- aqueous Si-Br bond breaking on post-halogen-etch Si (SiH₂(SiH₃)-Br cluster) with HF as the attacking species, 3 further explicit waters, etchant at 1 mol/L, associative path: PBE0-D3(BJ)/SMD//B3LYP-D4 (remark: this method missed its lab check; rough, as its top isn't a saddle) effective activation Gibbs energy at 25 °C (maximum rise above the lowest preceding minimum, reactants included) 31.7 kJ/mol, log10 of the pseudo-first-order Eyring rate constant per bond in s⁻¹ at 25 °C and 1 mol/L etchant 7.2
- the aqueous oxidation of the Si-As bond of SiH2(OH)-AsH2 (a cluster model of arsenic-doped silicon) by H2O2 with NH3, 3 further explicit waters, etchant at 1 mol/L, its parts already together, multistep oxidation: ωB97M-V/C-PCM//B3LYP-D4 (remark: this method missed its lab check) effective activation Gibbs energy at 25 °C (maximum rise above the lowest preceding minimum, reactants included) 57.7 kJ/mol, log10 of the Eyring rate constant per bond (s⁻¹) at 25 °C and 1 M preassociated etchant 2.7
- the aqueous oxidation of the Si-P bond of SiH2(OH)-PH2 (a cluster model of phosphorus-doped silicon) by H2O2 with HF, 3 further explicit waters, etchant at 1 mol/L, its parts already together, multistep oxidation: ωB97M-V/SMD//B3LYP-D4 (remark: this method missed its lab check) effective activation Gibbs energy at 25 °C (maximum rise above the lowest preceding minimum, reactants included) 95.9 kJ/mol, log10 of the Eyring rate constant per bond (s⁻¹) at 25 °C and 1 M preassociated etchant -4.0
- the aqueous oxidation of the Si-H bond of SiH3-H by H2O2 with NH3, 3 further explicit waters, etchant at 1 mol/L, its parts already together, an alternative to the lowest path found, one-step oxidation: ωB97M-V/SMD//B3LYP-D4 (remark: this method missed its lab check) effective activation Gibbs energy at 25 °C (maximum rise above the lowest preceding minimum, reactants included) 118.2 kJ/mol